First-principles data

formula & symmetry & case & functional & remark & result \\
\hline
RbAlAsH & P63mc & - & revTPSS & - & harmonic mean of the directional hole effective masses 0.358 mₑ \\
orthorhombic CaN6 & Fddd & -3.6% equibiaxial strain in (100) & SCAN & doubtful & harmonic mean of the directional hole effective masses 3.535 mₑ \\
LaTaN2O & Fmmm & -0.75% biaxial strain in the (001) plane & GGA-PBEsol & - & harmonic mean of the directional hole effective masses 0.295 mₑ; ΔE vs. the undeformed cell 2.106 meV per atom; average in-plane normal stress (+ tensile, − compressive) -3.316 GPa \\
orthorhombic F4SrZn & Cmcm & - & GGA-PBEsol & doubtful & harmonic mean of the directional hole effective masses 2.534 mₑ \\
monoclinic As3SbSe6 & P21/m & uniaxial strain ∥ [100]: +1.6% & rev-vdW-DF2 & - & harmonic mean of the directional hole effective masses 0.528 mₑ; ΔE vs. the undeformed cell 0.651 meV per atom; σ (uniaxial, tension positive) 0.535 GPa \\
monoclinic Ag2CdS3SiTe & Pc & - & GGA-PBEsol & doubtful & harmonic mean of the directional hole effective masses 0.925 mₑ \\
rhombohedral Al6InP7 & R3m & uniaxial strain ∥ [11-20]: -1% & r2SCAN meta-GGA & - & harmonic mean of the directional hole effective masses 0.421 mₑ; ΔE vs. the undeformed cell 0.876 meV per atom; σ (uniaxial, tension positive) -1.322 GPa \\
orthorhombic GeHf2O8Ti & Cmmm & - & r2SCAN meta-GGA & - & harmonic mean of the directional hole effective masses 1.811 mₑ; arithmetic mean of the Voigt and Reuss shear moduli 119.7 GPa; modulus of elasticity (Hill average) 307.8 GPa; polycrystalline Poisson's ratio ν (Hill average) 0.286; polycrystalline longitudinal sound velocity 7.287 km s⁻¹ \\